We ran PBEsol on a neutral Si vacancy (5-fold site) in ThRhSi3 (I4mm) (25-atom cell, from the pure elements) and found that its formation energy is 2.06 eV.
We ran PBE on a neutral oxygen interstitial in HfZrO4 (I41/a) (24-atom cell, from the pure elements) and found that its formation energy is 1.96 eV.